{"formula": "spinel magnesium manganite", "sg": "I4_1/amd, #141", "xc": "r²SCAN", "mass density [g/cm^3]": 4.33, "formation energy ΔEcp relative to the most competing phases [meV/atom]": -4, "energy of cohesion [eV per atom]": 5.15}
{"formula": "CaHf3N4", "sg": "P63/mmc", "xc": "r²SCAN", "mass density [g/cm^3]": 10.71, "formation energy ΔEcp relative to the most competing phases [meV/atom]": 25, "energy of cohesion [eV per atom]": 6.89, "D(EF) [per eV per atom]": 0.19}
{"formula": "In2S4Sc", "sg": "C2/m, #12", "xc": "r²SCAN", "mass density [g/cm^3]": 4.13, "formation energy ΔEcp relative to the most competing phases [meV/atom]": 66, "energy of cohesion [eV per atom]": 4.14}
{"formula": "CGaMn2 MAX phase", "sg": "P6_3/mmc, #194", "xc": "r²SCAN", "mass density [g/cm^3]": 7.05, "energy of cohesion [eV per atom]": 4.40, "D(EF) [per eV per atom]": 0.385, "expt.": "density = 6.96 g/cm³ (theoretical density from lattice parameters)"}